DFT results

Q: What does DFT-PBEsol give for Sc$_2$HfN$_3$ (Immm) (wavelength: 633, thickness: 10)?
A: The polarization contrast in reflectance at 633 nm is 6 points and the CIELAB a* − b* is 36.5.

Task: estimate the DFT-r2SCAN result for Cd3ZnSe4 (I-42m).
Answer: atomic volume 27.1 Å3/atom

Q: What does Meep, on PBEsol give for FeSi-type RhSi (gap: HSE06, wavelength: 365, period: 100, width: 30, height: 150)?
A: The wire-grid polarisation extinction ratio for 365 nm light is 31.3 dB and the WGP transmittance at 365 nm is 65 %.

Q: What does DFT-r2SCAN give for Cu$_2$SiO$_3$ (Cmc2$_1$)?
A: The shear modulus of elasticity is 16 GPa and the Young's modulus is 45 GPa.